Computed values

Q: What does MACE-MPA-0 (machine-learned potential) give for the (110) surface plane of manganese nickel nitride (MnNiN2) in I-42d (d_slab = 4.5 Å)?
A: The surface energy σ is 0.83 J/m².

Q: What does DFT-HSE06 give for the (11-20) surface plane of Au3AgZn4 intermetallic in R-3m (d_slab = 4.4 Å)?
A: The N(E) within ~0.2 eV of EF is 0.348 states/eV per atom.

Task: estimate the DFT (LDA) result for the (110) surface plane of CaNiIn4 intermetallic in Cmcm (d_slab = 12.7 Å).
Answer: E_vac − EF 3.92 eV

Q: What does DFT (LDA) give for rutile IrO2?
A: The N(E) within ~0.4 eV of EF is 0.456 states/eV per atom.

Q: What does r2SCAN+rVV10+SOC give for the (101) surface of LuPb2 in I4/mmm (14.5 Å film)?
A: The surface energy σ is 0.75 J/m².

Task: estimate the r2SCAN+SOC result for the (010) surface plane of ruthenium boride (RuB) in Immm (d_slab = 7.4 Å).
Answer: N(E) within ~0.2 eV of EF 0.563 states/eV per atom

Task: estimate the DFT-HSE06 result for a neutral S(Pt) center in PtSTe in C2/m (36-atom host supercell, chemical potentials taken from the elemental phases) (remark: doubtful: it includes the strain energy of another functional's geometry).
Answer: formation enthalpy 2.99 eV

Q: What does DFT-PBEsol give for a neutral Br(i) center in CsGeBrI2 in P1 (30-atom host supercell, chemical potentials taken from the elemental phases) (remark: doubtful)?
A: The formation enthalpy is 0.02 eV.